DFT results

Calculations on a neutral Ge monovacancy (V_{Ge}) (site 2 of 4) in Pt3Ni5Ge5Si3 (No. 8) (cell size N_atoms = 32) with N12 (remark: doubtful: the average over energy may be far from the value at the Fermi level itself, and can even change the other way) yield a mean density of states in a window of roughly ±0.4 eV centred on EF of 0.345 states/eV per atom.